aqueous [Hg(C3H4N2)2(H2O)2]²⁺, distorted seesaw, singlet, ligand bound by 2 ring N, protonated at ring N ×2; ligand, in any protonation state: pyrazole
functional: ωB97M-V/SMD//B3LYP-D4 with no outer waters
intrinsic atomic orbital charge on Hg: 1.39 e
mean intrinsic atomic orbital charge per pyrazole ligand: 0.25 e
mean intrinsic atomic orbital charge per water ligand: 0.06 e
intrinsic atomic orbital charge on the most positive H: 0.429 e